Simulation summary

tetragonal NiRu$_2$Y$_3$ (space group P4/mmm) | PBEsol | volume per atom 19 A^3/atom